amorphous-phase Zn<sub>2</sub>SiO<sub>4</sub>, reaction Zn-O + CH3OH → Zn-OCH3 + H-O of one molecule with one Zn-O bond, at a representative 2.11 Å Zn–O bond, with the attacked Zn coordinated by 4 O, and the leaving O by 1 Si and 3 Zn at 83°, 85° and 125° to that bond | r2SCAN+rVV10 (remark: a learned potential made the glass; other bonds change too) | zero-point correction to the energy of the molecule beside the bond before it reacts (relative to the free gas and the empty glass) 0.12 eV | zero-point correction to the reaction energy (from the free gas and the empty glass) 0.08 eV
Si<sub>30</sub>C<sub>10</sub>O<sub>55</sub>H<sub>30</sub> supercell representing OSG (SiCOH) with 1 terminal methyl per 3 Si, reaction Si-O + H2S → Si-SH + H-O of one molecule with one Si-O bond, one site selected for low final-state energy, d(Si–O) = 1.63 Å, ∠Si–O–Si = 151°, attacked Si with 3 O and 1 C neighbors, leaving O with 2 Si | r2SCAN+rVV10 (remark: the glass is a bond-switching model) | zero-point correction to the energy of the molecule beside the bond before it reacts (relative to the free gas and the empty glass) 0.08 eV | zero-point correction to the transition-state energy (relative to the free gas and the empty glass) 0.01 eV | zero-point correction to the reaction energy (from the free gas and the empty glass) 0.13 eV
amorphous-phase AlN, reaction Al-N + CH3OH → Al-OCH3 + H-N of one molecule with one Al-N bond, at one 1.9 Å bond picked for a low transition state, with the attacked Al bonded to 4 N, and the leaving N to 5 Al at angles of 85°, 96°, 104° and 133° to the bond | r2SCAN+rVV10 (remark: a learned potential made the glass; other bonds change too) | zero-point correction to the energy of the molecule beside the bond before it reacts (relative to the free gas and the empty glass) 0.13 eV
amorphous-phase GeS<sub>2</sub>, reaction S-S + H2O → S-OH + H-S of one molecule with one S-S bond, scissile homonuclear S–S bond of 2.06 Å, picked for low TS energy, attacked S bound to 1 S and 1 Ge, leaving S bound to 1 S and 1 Ge at an angle of 100° to the bond | r2SCAN+rVV10 (remark: a learned potential made the glass) | zero-point correction to the energy of the molecule beside the bond before it reacts (relative to the free gas and the empty glass) 0.05 eV | zero-point correction to the reaction energy (from the free gas and the empty glass) 0.01 eV
amorphous-phase Y<sub>2</sub>Si<sub>2</sub>O<sub>7</sub>, reaction Si-O + NH3 → Si-NH2 + H-O of one molecule with one Si-O bond, one site selected for a low-lying product, d(Si–O) = 1.65 Å, attacked Si with 4 O neighbors, leaving O with 1 Si and 2 Y, ∠ at O = 92° and 122° from this bond | r2SCAN+rVV10 (remark: a learned potential made the glass; other bonds change too) | zero-point correction to the energy of the molecule beside the bond before it reacts (relative to the free gas and the empty glass) 0.19 eV | zero-point correction to the reaction energy (from the free gas and the empty glass) 0.13 eV
silicon oxycarbide (amorphous, 9 at% C, 0 at% H, model formula Si<sub>42</sub>C<sub>10</sub>O<sub>64</sub>), reaction Si-O + CH3OH → Si-OCH3 + H-O of one molecule with one Si-O bond, one representative site, d(Si–O) = 1.66 Å, ∠Si–O–Si = 129°, attacked Si bound to 3 O + 1 C, leaving O to 2 Si | r2SCAN+rVV10 (remark: the glass is a bond-switching model) | zero-point correction to the energy of the molecule beside the bond before it reacts (relative to the free gas and the empty glass) 0.05 eV | zero-point correction to the transition-state energy (relative to the free gas and the empty glass) -0.02 eV | zero-point correction to the reaction energy (from the free gas and the empty glass) 0.09 eV
amorphous-phase Hf<sub>2</sub>Si<sub>2</sub>O<sub>5</sub>N<sub>2</sub>, reaction Si-O + H2 → Si-H + H-O of one molecule with one Si-O bond, one Si–O bond (1.64 Å) chosen for a low-lying TS, with 3 O and 1 N around the attacked Si, and 1 Si and 2 Hf around the leaving O, whose other bonds lie at 90° and 138° to it | r2SCAN+rVV10 (remark: a learned potential made the glass) | zero-point correction to the energy of the molecule beside the bond before it reacts (relative to the free gas and the empty glass) 0.09 eV